DFT results

* La4S2TeSeH4 in C2/m, +1.5% biaxial strain in the (010) plane: DFT (r2SCAN) static dielectric constant κ 15.9
* Al₄CO₄ in Cmc2₁, orthorhombic: DFT (PBEsol) static dielectric constant κ 6.3
* CsSbSTe in R3m, rhombohedral: DFT (PBEsol) static dielectric constant κ 50.0
* GaAl₃Sb₄ in Pmm2, orthorhombic: r2SCAN+D4 static dielectric constant κ 12.4
* Cs₃PS₃ in R3m, rhombohedral, +0.75% uniaxial strain along [1-100]: DFT (PBEsol) static dielectric constant κ 9.6
* KTl2TaO4 in Cm, -1.5% biaxial strain in the (001) plane, other dimensions held: DFT (PBEsol) static dielectric constant κ 13.6
* Mg₂Cd₃SSe₄ in R3m, rhombohedral, -1.5% biaxial strain in the (0001) plane: DFT (r2SCAN) static dielectric constant κ 8.2
* VBiO₅ in C2/c, monoclinic, +0.75% biaxial strain in the (001) plane: DFT (r2SCAN) static dielectric constant κ 12.9
* SrLa2Se2F4 in I4/mmm: r2SCAN+D3(BJ) static dielectric constant κ 13.5
* Sr₂TiSnO₆ in C2/m, monoclinic: r2SCAN+D3(BJ)-ATM static dielectric constant κ 27.9
* CuScCl₄ in I4̄, tetragonal, on the lattice of CuInCl4: DFT (r2SCAN) static dielectric constant κ 5.1
* GaAl₄P₅ in I4̄, tetragonal: DFT (r2SCAN) static dielectric constant κ 9.9